Computed values

SrCd2As2 (P-3m1, #164) by r2SCAN+rVV10 -> energy of formation -0.78 eV/atom
MgZrAl2 (P4/mmm, #123) by DFT (r2SCAN) -> energy of formation -0.40 eV/atom
MgAl2GeO6 (R3, #146) by DFT (r2SCAN) -> energy of formation -2.80 eV/atom
WPt3 (P-3m1, #164) by DFT (r2SCAN) -> energy of formation -0.13 eV/atom
Co6GeSi (P4/mmm) by DFT (r2SCAN) -> energy of formation -0.13 eV/atom
Rb4Tl2PbHg8CdS16 (P1, #1) by r2SCAN+rVV10 -> energy of formation -0.49 eV/atom
MnSc2O4 (Cmcm) by r2SCAN+U -> energy of formation -3.31 eV/atom
rubidium niobate (RbNbO3) (R3m, #160) by DFT (PBEsol) -> energy of formation -2.53 eV/atom
Bi8W7Se6S20 (P3, #143) by r2SCAN+rVV10 -> energy of formation -0.65 eV/atom
Zr4CN (I41md, #109) by DFT (r2SCAN) -> energy of formation -1.04 eV/atom
Cd3Zn6Al2S11 (P31m, #157) by r2SCAN+rVV10 -> energy of formation -0.96 eV/atom
InV3O6 (C2/m, #12) by r2SCAN+rVV10 -> energy of formation -2.30 eV/atom
Mg2HfO4 (R-3m, #166) by r2SCAN+rVV10 -> energy of formation -3.25 eV/atom
CsCo3Ge4 (R-3m, #166) by r2SCAN+rVV10 -> energy of formation -0.06 eV/atom
Sc5Ti4N7 (C2/m) by DFT-LDA -> energy of formation -2.03 eV/atom
Cu2Mg11Zn15Te27 (R3m, #160) by DFT (r2SCAN) -> energy of formation -0.70 eV/atom
Mn2Rh3Bi (P4/nmm, #129) by DFT (r2SCAN) -> energy of formation -0.31 eV/atom
RbBa4Nb11O22 (P4/mmm, #123) by DFT (r2SCAN) -> energy of formation -2.79 eV/atom
MnNiAl2 (P4/mmm, #123) by DFT (r2SCAN) -> energy of formation -0.49 eV/atom
La7Pt20B8 (I4/mmm) by DFT (r2SCAN) -> energy of formation -0.92 eV/atom
Ti9Fe4Ir3Bi2 (P4mm, #99) by DFT (r2SCAN) -> energy of formation -0.46 eV/atom
Ag7CmTiV7O8F32 (P1, #1) by DFT (r2SCAN) -> energy of formation -2.65 eV/atom
Tl2Ni3Fe3Te6 (P-6) by DFT (r2SCAN) -> energy of formation -0.17 eV/atom
alpha-lanthanum disulphide by r2SCAN+rVV10 -> energy of formation -2.18 eV/atom; vs experiment: LaS2 (phase not stated): formation enthalpy = -145 kcal/mol (298 K)
HoCoC (P42/mmc, #131) by DFT (r2SCAN) -> energy of formation -0.41 eV/atom
Ba2PtScO3 (P4/nmm, #129) by DFT (r2SCAN) -> energy of formation -2.70 eV/atom
Ni21OsO22 (P-1, #2) by r2SCAN+U -> energy of formation -1.12 eV/atom
Li2LaAlO4 (P3121, #152) by hybrid DFT (HSE06) -> energy of formation -2.84 eV/atom
Ti3TaC3N (Pm-3m, #221) by DFT (r2SCAN) -> energy of formation -1.21 eV/atom
Mg4ZnO5 (Cmc21) by hybrid DFT (HSE06) -> energy of formation -2.48 eV/atom
KSc(CO3)2 (R-3c, #167) by DFT (r2SCAN) -> energy of formation -2.27 eV/atom
HfFe2Be3 (P6/mmm) by DFT (r2SCAN) -> energy of formation -0.11 eV/atom